[DFT (r2SCAN)] CuMnO2 (P-1), -1% biaxial strain in the (001) plane: average electron effective mass = 0.99 m0